{"compound": "O9Rb9Rh2", "space_group": "C2/m", "method": "DFT (r2SCAN)", "net magnetic moment [μB/atom]": 0.00}